Simulation summary

[DFT (r2SCAN)] Y2Ir4CuGa3 (P-4m2): elastic constant C11 = 189 GPa, elastic constant C12 = 122 GPa, elastic constant C13 = 155 GPa, elastic constant C33 = 206 GPa, elastic constant C44 = 31.5 GPa, elastic constant C66 = 55.9 GPa
[r2SCAN+rVV10] K2Ag2SnTe4 (Fmm2): Bader partial charge averaged over K sites = 0.80 e, Bader partial charge averaged over Ag sites = 0.11 e, Bader partial charge averaged over Sn sites = 0.80 e, Bader partial charge averaged over Te sites = -0.65 e
[DFT (r2SCAN)] HfCo2Au (P4/mmm): interband ε_2 averaged over 800–2500 nm = 21
[r2SCAN+rVV10] Pt2SbS6 (C2/m): ρ × λ (worst axis) = 209 ×10⁻¹⁶ Ω m²
[DFT (r2SCAN)] NpIrAl4Si2 (P4/mmm): ρ × λ (worst axis) = 40.4 ×10⁻¹⁶ Ω m²
[hybrid DFT (HSE06)] Cs2TeBr4Cl2 (I4/mmm): calculated lowest direct bandgap = 2.99 eV, calculated band gap with SOC = 2.52 eV, calculated lowest direct energy gap with spin–orbit effects = 2.87 eV
[DFT (r2SCAN)] CuZn(SO4)2 (P21/c): shear modulus = 39.1 GPa, elastic modulus = 99.1 GPa, Poisson coefficient = 0.27, mass per unit volume = 3.87 g/cm³, bulk modulus of elasticity = 63.9 GPa, elastic anisotropy index Aᵁ = 0.63
[r2SCAN+rVV10] Ni(IO3)2·4H2O (P21/c): elastic constant C11 = 55.4 GPa, elastic constant C12 = 25.3 GPa, elastic constant C13 = 18.6 GPa, elastic constant C22 = 34.0 GPa, elastic constant C23 = 9.7 GPa, elastic constant C33 = 65.3 GPa